anatase titanium dioxide (No. 141), Mn_Ti, lowest formation energy configuration for each q / DFT-HSE06 (remark: the supercell may bias an open shell's anisotropy; a doubtful electronic state; it may have changed its form; not checked against measurements) / CTL (-1/-2) referenced to the valence band edge, -2% in-plane biaxial strain on (001) 3.446 eV
wurtzite gallium nitride, Ni_Ga, lowest formation energy configuration for each q / DFT-HSE06 (remark: it may have changed its form; not checked against measurements) / CTL (0/-1) referenced to the valence band edge, -2% in-plane biaxial strain on (001) 1.693 eV
orthorhombic HfO2 (hafnium oxide) (No. 29), F_O-H_i associate, lowest formation energy configuration for each q / DFT-HSE06 (remark: the pair may not be bound; it may have changed its form; not checked against measurements) / CTL (+2/0) referenced to the valence band edge, -2% in-plane biaxial strain on (001) 3.732 eV
beta-gallium oxide (No. 12), C_O-H_i associate, lowest formation energy configuration for each q / DFT-HSE06 (remark: its two charges lie on unlike sites or axes; a charge isn't stable at this strain; not checked against measurements) / CTL (+3/+1) referenced to the valence band edge, -2% in-plane biaxial strain on (001) 2.620 eV